* amorphous In-Ga-Zn-O (In:Ga:Zn = 5:1:3), Zn atom (bonded to 4 O at 1.93 to 2.04 Å) (the lower in coupling of 2 such), sample 3, generated by quenching, no defect introduced: r²SCAN (remark: such values missed their lab check; a learned potential made the glass) ⁶⁷Zn quadrupolar coupling constant C_Q -12.3 MHz, asymmetry parameter of the nuclear quadrupole interaction 0.84
* amorphous InGaZnO₄, Zn atom (bonded to 4 O; 3.94 Å from the defect) at an O vacancy holding two H (charge 0; as two H on metals; the missing O was bonded to 1 In, 1 Ga and 1 Zn; nearest metals Ga at 1.9 Å, Zn at 2.3 Å, In at 2.5 Å, Ga at 2.8 Å and Ga at 3.1 Å): LAK on r2SCAN geometries (remark: such values missed their lab check; a learned potential made the glass; includes a lasting rearrangement of the glass; the sign means little, as η is near 1) ⁶⁷Zn quadrupolar coupling constant C_Q -16.2 MHz
* a-InZnO (In:Zn = 1:1), Zn atom (bonded to 4 O and 1 H; to 4 O without the defect; 1.91 Å from the defect) at an O vacancy holding two H (charge 0; as two H on metals; the missing O was bonded to 2 In and 1 Zn; nearest metals Zn at 1.9 Å, In at 2.0 Å, In at 2.1 Å, In at 3.1 Å and In at 3.4 Å): LAK on r2SCAN geometries (remark: such values missed their lab check; a learned potential made the glass; includes a lasting rearrangement of the glass) ⁶⁷Zn quadrupolar coupling constant C_Q -14.3 MHz
* amorphous In-Ga-Zn oxide (In:Ga:Zn = 5:1:6), Zn atom (bonded to 4 O at 1.93 to 2.02 Å), defect-free, quenched sample 2: r²SCAN (remark: such values missed their lab check; a learned potential made the glass) ⁶⁷Zn quadrupolar coupling constant C_Q 18.5 MHz, asymmetry parameter of the nuclear quadrupole interaction 0.32